Formula & Symmetry & Case & Theory & Mean in-plane tensile surface stress [N/m] \\
\hline
HfAu & P4/nmm & (100) surface, HfAu-terminated, with HfAu beneath & r2SCAN & 1.6 \\
W₂O₂(PO₄)(P₂O₇) & P1̄ & (001) surface, O-terminated, with O and WO₂ beneath & r²SCAN+U & -0.5 \\
N-Nb2O5 & C2/m & (30-1) surface, ending in O over NbO2 & r2SCAN & 2.0 \\
Y6S5 & C2/m & (10-1) surface, ending in Y6S5 over Y6S5 & r2SCAN & 1.5 \\